Simulation summary

α-Al2O3(0001), chlorinated, with terminal Cl and bridging OH coverages of 5.1 and 5.1 nm⁻², reaction O-H* + SiCl4 → O-SiCl3* + HCl (first ligand exchange), A_cell = 1.37 nm² by rev-vdW-DF2//r²SCAN+rVV10 (remark: r2SCAN+rVV10 missed its lab check on barriers) → E_act (adsorbed reactants → TS) 2.83 eV, energy of the activated complex with the isolated reactants taken as zero 2.60 eV, reverse activation energy relative to the adsorbed products 0.98 eV, largest energy rise from any state to any later state along the reaction coordinate, including product desorption 2.83 eV
α-cristobalite SiO2(101) with a single-silanol density of 4.9 nm⁻², reaction O-H* + Ti(OEt)4 → O-Ti(OEt)3* + EtOH (first ligand exchange), A_cell = 1.63 nm² by r²SCAN+rVV10 (remark: this method missed its lab check on barriers) → E_act (adsorbed reactants → TS) 0.19 eV, energy of the activated complex with the isolated reactants taken as zero -1.30 eV, reverse activation energy relative to the adsorbed products 0.46 eV, largest energy rise from any state to any later state along the reaction coordinate, including product desorption 0.80 eV